Crystal, Symmetry, System, Functional, Result
Hf₅U₃C₈, "C2/m, #12", -, DFT-r2SCAN, mean atomic volume 13.7 Å3/atom
CoFeGe₂, "P2₁, #4", (021) surface, DFT-r2SCAN, surface energy σ 1.26 J m⁻²
RbKSn2O3, R-3m, -, r2SCAN+rVV10, mass density 4.48 g/cc; decomposition energy (negative if stable) 10 meV atom⁻¹; cohesive energy 4.08 eV/atom
Ca5Ni4V6O24, I4122, "ion: Cu, by: interstitial, directions: 1", "r2SCAN+U+rVV10 (on a learned potential's structures, which DFT didn't relax again where its forces were small, with any size correction from that potential's own relaxations)", lowest energy barrier for long-range migration of interstitial Cu 2.98 eV
Be20PoS19, I-4, -, DFT-HSE06, calculated E_gap 3.44 eV
Ni3AuN, Pm-3m, (111) surface, DFT-r2SCAN, surface energy σ 1.79 J m⁻²
Ir₂TaLi, "Fm3̄m, #225", -, DFT-r2SCAN, mass density 16.62 g/cc; decomposition energy (negative if stable) -134 meV atom⁻¹; cohesive energy 6.62 eV/atom; Fermi-level density of states 0.05 per eV per atom
PbBi25MnThSe18S3, P1, (001) surface, DFT-r2SCAN, r2SCAN molecular adsorption energy of H₂O -0.60 eV
TiBa₂GeO₆, "Fm3̄m, #225", -, DFT-HSE06, mean atomic volume 12.2 Å3/atom
Pd₅La, "P6/mmm, #191", neutral Pd vacancy defect, DFT-PBEsol, total magnetic moment difference (cell with one vacancy minus perfect cell) 0.00 Bohr magnetons
Hf, "Im3̄m, #229", (100) surface, DFT-r2SCAN, surface energy σ 1.64 J m⁻²
TiAc₂O₅, "Pna2₁, #33", -, DFT-r2SCAN, mean atomic volume 16.8 Å3/atom